Computed values

[HSE06 hybrid DFT] cubic BAs, substitutional Na on the B site (remark: not converged with the cell's size): (+/0) CTL above the VBM = 0.35 eV, (+/0) CTL below the CBM = 1.48 eV, (0/−) CTL above the VBM = 1.04 eV, (0/−) CTL below the CBM = 0.79 eV
[r2SCAN meta-GGA] α-quartz SiO2 (P3221), interstitial Fe, net spin 3 μB at charge +1 and 4 μB at charge 0, in a metastable form at charge 0 (remark: this method missed its lab check): (+/0) CTL above the VBM = 5.64 eV, (+/0) CTL below the CBM = 0.97 eV
[DD-RSH-CAM] tetragonal perovskite PbTiO3, substitutional In on the Pb site (remark: this method missed its lab check): (+/−) CTL above the VBM = 2.33 eV, (+/−) CTL below the CBM = 1.55 eV
[HSE06 hybrid DFT] rutile SnO2 (P42/mnm), Mg on Sn's site (remark: the host's gap may be too narrow): (−/2−) CTL above the VBM = 1.25 eV, (−/2−) CTL below the CBM = 1.61 eV
[r²SCAN+rVV10 with HSE06 band edges] 2H-WS2, substitutional Cu on the W site (remark: less sure for a partly filled d or f shell; this method missed its lab check): (0/−) CTL above the VBM = 0.63 eV, (0/−) CTL below the CBM = 0.95 eV
[r²SCAN with HSE06 band edges] 4H-SiC (P63mc), Li on Si's site, on the 2a site with 4 C neighbours at a mean 1.88 Å (remark: an unsure finite-size correction; the host's gap may be too narrow): (2−/3−) CTL above the VBM = 2.20 eV, (2−/3−) CTL below the CBM = 0.94 eV
[DD-RSH-CAM] cubic Y2O3 (Ia-3), F on O's site (remark: a lower state may be missing; the host's gap may be too wide; this method missed its lab check): (+/0) CTL above the VBM = 6.11 eV, (+/0) CTL below the CBM = 0.97 eV
[HSE06 hybrid DFT] hexagonal La2O3 (P-3m1), substitutional Bi on the La site, lowest-energy structure taken separately for each charge (remark: not checked against measurements): (2+/0) CTL above the VBM = 1.39 eV, shift per unit pressure of the (+2/0) defect level measured from the valence band edge, ET − EV = -15 meV/GPa, rate of change with pressure of EC − ET for the (+2/0) level = 20 meV/GPa